DFT results

With r2SCAN+rVV10, we obtain for C₁₆H₁₈CuO₁₀ (P1̄) a bulk-to-shear modulus ratio of 2.42, a vl of 4.05 km/s, a transverse elastic wave velocity vt of 2.09 km/s, a mean sound velocity vm of 2.34 km/s, a Debye temp. of 335 K and a minimum phonon thermal conductivity of 1.1 W/m-K.
Calculations on TmPdAs (Pnma) with DFT-r2SCAN (remark: metallic, and in good metals electrons carry most of the heat) yield a bulk-to-shear modulus ratio of 2.11, a vl of 4.35 km/s, a transverse elastic wave velocity vt of 2.34 km/s, a mean sound velocity vm of 2.62 km/s, a Debye temp. of 294 K and a minimum phonon thermal conductivity of 0.72 W/m-K.
Calculations on CsGaHP₃O₁₀ (P2/c) with DFT-r2SCAN yield a bulk-to-shear modulus ratio of 1.97, a vl of 4.94 km/s, a transverse elastic wave velocity vt of 2.72 km/s, a mean sound velocity vm of 3.03 km/s, a Debye temp. of 370 K and a minimum phonon thermal conductivity of 0.97 W/m-K.
Calculations on Ag₂Sb₂S₅ (P1̄) with DFT-r2SCAN yield a bulk-to-shear modulus ratio of 2.37, a vl of 3.05 km/s, a transverse elastic wave velocity vt of 1.59 km/s, a mean sound velocity vm of 1.78 km/s, a Debye temp. of 182 K and a minimum phonon thermal conductivity of 0.41 W/m-K.
With DFT-r2SCAN, we obtain for NbCoNiAl (F4̄3m) (remark: metallic, and in good metals electrons carry most of the heat) a bulk-to-shear modulus ratio of 2.28, a vl of 6.34 km/s, a transverse elastic wave velocity vt of 3.34 km/s, a mean sound velocity vm of 3.73 km/s, a Debye temp. of 470 K and a minimum phonon thermal conductivity of 1.3 W/m-K.
With r2SCAN+rVV10, we obtain for MnTeS₂ (P2/m) (remark: metallic, and in good metals electrons carry most of the heat) a bulk-to-shear modulus ratio of 1.62, a vl of 3.27 km/s, a transverse elastic wave velocity vt of 1.90 km/s, a mean sound velocity vm of 2.11 km/s, a Debye temp. of 220 K and a minimum phonon thermal conductivity of 0.48 W/m-K.
With DFT-r2SCAN, we obtain for DyIrSi₃ (I4mm) (remark: metallic, and in good metals electrons carry most of the heat) a bulk-to-shear modulus ratio of 2.14, a vl of 5.15 km/s, a transverse elastic wave velocity vt of 2.76 km/s, a mean sound velocity vm of 3.08 km/s, a Debye temp. of 357 K and a minimum phonon thermal conductivity of 0.90 W/m-K.
With DFT-r2SCAN, we obtain for Pd₃AgB (Pm3̄m) (remark: metallic, and in good metals electrons carry most of the heat) a bulk-to-shear modulus ratio of 2.84, a vl of 4.85 km/s, a transverse elastic wave velocity vt of 2.38 km/s, a mean sound velocity vm of 2.67 km/s, a Debye temp. of 327 K and a minimum phonon thermal conductivity of 0.90 W/m-K.
With DFT-r2SCAN, we obtain for CaNi₄Ge₆ (I4̄2m) (remark: metallic, and in good metals electrons carry most of the heat) a bulk-to-shear modulus ratio of 2.49, a vl of 5.02 km/s, a transverse elastic wave velocity vt of 2.57 km/s, a mean sound velocity vm of 2.87 km/s, a Debye temp. of 342 K and a minimum phonon thermal conductivity of 0.90 W/m-K.
Calculations on SrVTeO₆ (P3̄1c) with DFT-r2SCAN yield a bulk-to-shear modulus ratio of 2.31, a vl of 5.80 km/s, a transverse elastic wave velocity vt of 3.04 km/s, a mean sound velocity vm of 3.40 km/s, a Debye temp. of 422 K and a minimum phonon thermal conductivity of 1.2 W/m-K.
Calculations on Ag2Au8Al (C2/m) with DFT-r2SCAN (remark: metallic, and in good metals electrons carry most of the heat) yield a bulk-to-shear modulus ratio of 6.06, a vl of 3.28 km/s, a transverse elastic wave velocity vt of 1.21 km/s, a mean sound velocity vm of 1.37 km/s, a Debye temp. of 158 K and a minimum phonon thermal conductivity of 0.48 W/m-K.
Calculations on Ba₂Au₄ZnGe₃ (P4̄m2) with DFT-r2SCAN (remark: metallic, and in good metals electrons carry most of the heat) yield a bulk-to-shear modulus ratio of 2.60, a vl of 3.34 km/s, a transverse elastic wave velocity vt of 1.69 km/s, a mean sound velocity vm of 1.89 km/s, a Debye temp. of 199 K and a minimum phonon thermal conductivity of 0.47 W/m-K.
With r2SCAN+U, we obtain for MnSb₃(PO₄)₆ (P1) a bulk-to-shear modulus ratio of 1.82, a vl of 5.80 km/s, a transverse elastic wave velocity vt of 3.27 km/s, a mean sound velocity vm of 3.63 km/s, a Debye temp. of 460 K and a minimum phonon thermal conductivity of 1.2 W/m-K.
With r2SCAN+U, we obtain for FeGeF₆ (P1̄) a bulk-to-shear modulus ratio of 1.66, a vl of 3.70 km/s, a transverse elastic wave velocity vt of 2.14 km/s, a mean sound velocity vm of 2.37 km/s, a Debye temp. of 307 K and a minimum phonon thermal conductivity of 0.84 W/m-K.
Calculations on 9R-cesium nickel fluoride with r2SCAN+U yield a bulk-to-shear modulus ratio of 1.94, a vl of 4.07 km/s, a transverse elastic wave velocity vt of 2.25 km/s, a mean sound velocity vm of 2.50 km/s, a Debye temp. of 294 K and a minimum phonon thermal conductivity of 0.74 W/m-K.
With r2SCAN+rVV10, we obtain for ThIrSb (F4̄3m) a bulk-to-shear modulus ratio of 2.98, a vl of 4.01 km/s, a transverse elastic wave velocity vt of 1.93 km/s, a mean sound velocity vm of 2.17 km/s, a Debye temp. of 220 K and a minimum phonon thermal conductivity of 0.51 W/m-K.
Calculations on Sr₃Ti₂MoO₉ (C2/m) with r2SCAN+U yield a bulk-to-shear modulus ratio of 1.84, a vl of 7.68 km/s, a transverse elastic wave velocity vt of 4.31 km/s, a mean sound velocity vm of 4.79 km/s, a Debye temp. of 618 K and a minimum phonon thermal conductivity of 1.7 W/m-K.
With r2SCAN+U+rVV10, we obtain for Co(H₂PO₄)₂·2H₂O (P2₁/c) a bulk-to-shear modulus ratio of 2.01, a vl of 5.82 km/s, a transverse elastic wave velocity vt of 3.18 km/s, a mean sound velocity vm of 3.55 km/s, a Debye temp. of 513 K and a minimum phonon thermal conductivity of 1.6 W/m-K.
With DFT-r2SCAN, we obtain for Hf₅NbSi₄ (P4/m) (remark: metallic, and in good metals electrons carry most of the heat) a bulk-to-shear modulus ratio of 1.44, a vl of 5.43 km/s, a transverse elastic wave velocity vt of 3.26 km/s, a mean sound velocity vm of 3.61 km/s, a Debye temp. of 413 K and a minimum phonon thermal conductivity of 0.98 W/m-K.
With DFT-r2SCAN, we obtain for Ti₄Fe (I4/m) (remark: metallic, and in good metals electrons carry most of the heat) a bulk-to-shear modulus ratio of 2.40, a vl of 5.81 km/s, a transverse elastic wave velocity vt of 3.01 km/s, a mean sound velocity vm of 3.37 km/s, a Debye temp. of 402 K and a minimum phonon thermal conductivity of 1.1 W/m-K.
With DFT-r2SCAN, we obtain for K₂Sc₂As₂O (I4/mmm) a bulk-to-shear modulus ratio of 1.45, a vl of 4.93 km/s, a transverse elastic wave velocity vt of 2.95 km/s, a mean sound velocity vm of 3.27 km/s, a Debye temp. of 342 K and a minimum phonon thermal conductivity of 0.75 W/m-K.
Calculations on BiNbSe (C2/m) with DFT-r2SCAN (remark: metallic, and in good metals electrons carry most of the heat) yield a bulk-to-shear modulus ratio of 1.81, a vl of 3.53 km/s, a transverse elastic wave velocity vt of 1.99 km/s, a mean sound velocity vm of 2.22 km/s, a Debye temp. of 228 K and a minimum phonon thermal conductivity of 0.50 W/m-K.
With DFT-r2SCAN, we obtain for Ca₆Ag₁₆N (Im3̄m) (remark: metallic, and in good metals electrons carry most of the heat) a bulk-to-shear modulus ratio of 2.64, a vl of 3.98 km/s, a transverse elastic wave velocity vt of 2.00 km/s, a mean sound velocity vm of 2.24 km/s, a Debye temp. of 244 K and a minimum phonon thermal conductivity of 0.59 W/m-K.
With r2SCAN+rVV10, we obtain for Sr₂SbCl (I4₁/amd) a bulk-to-shear modulus ratio of 1.55, a vl of 3.73 km/s, a transverse elastic wave velocity vt of 2.20 km/s, a mean sound velocity vm of 2.44 km/s, a Debye temp. of 224 K and a minimum phonon thermal conductivity of 0.43 W/m-K.
With DFT-r2SCAN, we obtain for PtSb2 (Pnnm) (remark: metallic, and in good metals electrons carry most of the heat) a bulk-to-shear modulus ratio of 1.91, a vl of 4.32 km/s, a transverse elastic wave velocity vt of 2.40 km/s, a mean sound velocity vm of 2.67 km/s, a Debye temp. of 277 K and a minimum phonon thermal conductivity of 0.61 W/m-K. Experimentally, PtSb2 (Pa-3) has a Debye temperature of 325 K (single crystal, 300 K, calorimetric, approximate, n-type, n = 2.26e18 cm-3 at 77 K, heat capacity).
Calculations on ScPd5 (Cmmm) with DFT-r2SCAN (remark: metallic, and in good metals electrons carry most of the heat) yield a bulk-to-shear modulus ratio of 2.80, a vl of 4.88 km/s, a transverse elastic wave velocity vt of 2.40 km/s, a mean sound velocity vm of 2.70 km/s, a Debye temp. of 322 K and a minimum phonon thermal conductivity of 0.87 W/m-K.
Calculations on Hf2TeSe3 (P-3m1) with r2SCAN+rVV10 yield a bulk-to-shear modulus ratio of 1.39, a vl of 2.90 km/s, a transverse elastic wave velocity vt of 1.75 km/s, a mean sound velocity vm of 1.94 km/s, a Debye temp. of 193 K and a minimum phonon thermal conductivity of 0.40 W/m-K.
With DFT-r2SCAN, we obtain for Cs₃PuO₄(OH)₂·3H₂O (C2/c) a bulk-to-shear modulus ratio of 2.26, a vl of 2.99 km/s, a transverse elastic wave velocity vt of 1.58 km/s, a mean sound velocity vm of 1.76 km/s, a Debye temp. of 219 K and a minimum phonon thermal conductivity of 0.60 W/m-K.
Calculations on Ag₂Mn₃O₈ (C2/m) with r2SCAN+U (remark: metallic, and in good metals electrons carry most of the heat) yield a bulk-to-shear modulus ratio of 2.93, a vl of 5.86 km/s, a transverse elastic wave velocity vt of 2.84 km/s, a mean sound velocity vm of 3.19 km/s, a Debye temp. of 424 K and a minimum phonon thermal conductivity of 1.3 W/m-K.
Calculations on CaSc₂Ni₉ (R3̄m) with DFT-r2SCAN (remark: metallic, and in good metals electrons carry most of the heat) yield a bulk-to-shear modulus ratio of 2.25, a vl of 5.92 km/s, a transverse elastic wave velocity vt of 3.13 km/s, a mean sound velocity vm of 3.50 km/s, a Debye temp. of 440 K and a minimum phonon thermal conductivity of 1.2 W/m-K.
With DFT-r2SCAN, we obtain for Ba₂Zn₂Si (C2/m) (remark: metallic, and in good metals electrons carry most of the heat) a bulk-to-shear modulus ratio of 1.67, a vl of 3.45 km/s, a transverse elastic wave velocity vt of 1.99 km/s, a mean sound velocity vm of 2.21 km/s, a Debye temp. of 211 K and a minimum phonon thermal conductivity of 0.42 W/m-K.
Calculations on SrCa₂SnS₄ (P2/m) with r2SCAN+rVV10 yield a bulk-to-shear modulus ratio of 1.66, a vl of 5.56 km/s, a transverse elastic wave velocity vt of 3.21 km/s, a mean sound velocity vm of 3.56 km/s, a Debye temp. of 366 K and a minimum phonon thermal conductivity of 0.79 W/m-K.